tetragonal RbAlF4 (rubidium tetrafluoroaluminate) in P4/mbm; r2SCAN+rVV10; crystal density 3.89 g/cm³; E_compound − E_competing phases -28 meV per atom; cohesion energy 5.04 eV atom⁻¹
monoclinic Th(TeO3)2 (thorium tellurite) in P2_1/c, temperature: 300; HSE; phonon thermal conductivity along c at 300 K from Boltzmann transport calculations with the HSE06 hybrid functional 1.36 W/mK
tetragonal Pd2Al13 in I4/m; r2SCAN, from the optical spectrum; intraband plasma frequency 6.26 eV
trigonal Ti6ON in P-31c; r²SCAN; crystal density 4.84 g/cm³; E_compound − E_competing phases 17 meV per atom; cohesion energy 5.77 eV atom⁻¹; density of states at the Fermi level 0.48 per eV per atom